Calculated properties

Crystal, Space group, Functional, Spontaneous magnetization [T]
Cu2Mn3O8, C2/m, r2SCAN+U, 0.62